Computed values

According to r²SCAN with HSE06 band edges, interstitial Zn in CdZnO2 (space group Pna21) (in the growth that favours it most) (remark: further charges may be stable) has an energy of formation for net charge +1 with the electron chemical potential at the VBM of -0.19 eV.
At the r²SCAN with HSE06 band edges level, the Bi_i defect in Aurivillius-phase Bi2O9W2 (space group Pbcn) (defect formation energy minimized over growth conditions) shows an energy of formation for net charge +1 with the electron chemical potential at the VBM of -1.27 eV.
At the r²SCAN with HSE06 band edges level, the As_Si defect in open-framework Si (Si24) (space group Cmcm) (Wyckoff position 8f (0, 0.24, 0.05), at the chemical potential limit most favorable to the defect) (remark: further charges may be stable) shows an energy of formation for net charge +1 with the electron chemical potential at the VBM of 0.07 eV and an energy of formation for net charge 0 with the electron chemical potential at the VBM of 1.07 eV.
According to r²SCAN with HSE06 band edges, the S_N defect in Ba2HN (space group R-3m) (defect formation energy minimized over growth conditions) (remark: further charges may be stable) has an energy of formation for net charge +1 with the electron chemical potential at the VBM of -1.04 eV and an energy of formation for net charge 0 with the electron chemical potential at the VBM of 0.94 eV.
At the r²SCAN with HSE06 band edges level, the K_Ba defect in Ba3O7Sr4 (space group Immm) (Wyckoff position 4i (0, 0, 0.15), at the chemical potential limit that most favours the defect) shows an energy of formation for net charge 0 with the electron chemical potential at the VBM of 0.62 eV and an energy of formation for net charge -1 with the electron chemical potential at the VBM of 1.21 eV.
At the r²SCAN with HSE06 band edges level, the O_i defect in fergusonite LaNbO4 (defect formation energy minimized over growth conditions) (remark: further charges may be stable) shows an energy of formation for net charge +2 with the electron chemical potential at the VBM of 0.11 eV.
According to r²SCAN with HSE06 band edges, the Si_Ti defect in anatase O2Ti (space group I41/amd) (defect formation energy minimized over growth conditions) has an energy of formation for net charge +3 with the electron chemical potential at the VBM of -1.78 eV, an energy of formation for net charge +1 with the electron chemical potential at the VBM of 0.28 eV and an energy of formation for net charge 0 with the electron chemical potential at the VBM of 1.05 eV.
According to r²SCAN with HSE06 band edges, the V_Nb defect in MoNb2O8 (space group P1) (Wyckoff site 1a, (x, y, z) = (0.37, 0.13, 0.26), atomic chemical potentials minimizing the defect formation energy) (remark: further charges may be stable) has an energy of formation for net charge +1 with the electron chemical potential at the VBM of 4.23 eV, an energy of formation for net charge 0 with the electron chemical potential at the VBM of 5.49 eV, an energy of formation for net charge -1 with the electron chemical potential at the VBM of 7.13 eV, an energy of formation for net charge -2 with the electron chemical potential at the VBM of 9.83 eV, an energy of formation for net charge -3 with the electron chemical potential at the VBM of 12.14 eV and an energy of formation for net charge -4 with the electron chemical potential at the VBM of 14.84 eV.
At the r²SCAN with HSE06 band edges level, the Pm_Ba defect in Ba2F4O3W (space group Cc) (Wyckoff site 4a, (x, y, z) = (0, 0.12, 0), atomic chemical potentials minimizing the defect formation energy) (remark: further charges may be stable) shows an energy of formation for net charge +1 with the electron chemical potential at the VBM of -3.46 eV and an energy of formation for net charge 0 with the electron chemical potential at the VBM of 0.83 eV.
At the r²SCAN with HSE06 band edges level, the W_Sb defect in O6SbScTi (space group P-31c) (defect formation energy minimized over growth conditions) shows an energy of formation for net charge +1 with the electron chemical potential at the VBM of -3.03 eV, an energy of formation for net charge 0 with the electron chemical potential at the VBM of 0.58 eV and an energy of formation for net charge -1 with the electron chemical potential at the VBM of 4.38 eV.
At the r²SCAN with HSE06 band edges level, the Y_Ba defect in BaF10Ti2 (space group C2/c) (defect formation energy minimized over growth conditions) (remark: further charges may be stable) shows an energy of formation for net charge 0 with the electron chemical potential at the VBM of 0.79 eV.
At the r²SCAN with HSE06 band edges level, Mg on In's site in Ag2InGaO4 (space group P-3m1) (in equilibrium with the phases into which the crystal would decompose) shows an energy of formation for net charge 0 with the electron chemical potential at the VBM of 1.09 eV and an energy of formation for net charge -1 with the electron chemical potential at the VBM of 1.23 eV.
According to r²SCAN+rVV10 with HSE06 band edges, the As_W defect in 2H-S2W (space group P63/mmc) (defect formation energy minimized over growth conditions) has an energy of formation for net charge 0 with the electron chemical potential at the VBM of 3.28 eV and an energy of formation for net charge -1 with the electron chemical potential at the VBM of 3.65 eV.
At the r²SCAN+rVV10 with HSE06 band edges level, the S_i defect in Bi4In2S9 (space group P-3c1) (defect formation energy minimized over growth conditions) (remark: further charges may be stable) shows an energy of formation for net charge -2 with the electron chemical potential at the VBM of 1.92 eV.
At the r²SCAN+rVV10 with HSE06 band edges level, Mn on Cd's site in CaAl2Si2-type BaCd2As2 (space group P-3m1) (in the growth that favours it most) shows an energy of formation for net charge +1 with the electron chemical potential at the VBM of 0.57 eV and an energy of formation for net charge 0 with the electron chemical potential at the VBM of 0.31 eV.
At the r²SCAN with HSE06 band edges level, interstitial Pb in Li8PbO6 (space group R-3) (in the growth that favours it most) shows an energy of formation for net charge +4 with the electron chemical potential at the VBM of -4.47 eV, an energy of formation for net charge +3 with the electron chemical potential at the VBM of -2.73 eV, an energy of formation for net charge +2 with the electron chemical potential at the VBM of -1.00 eV and an energy of formation for net charge 0 with the electron chemical potential at the VBM of 5.21 eV.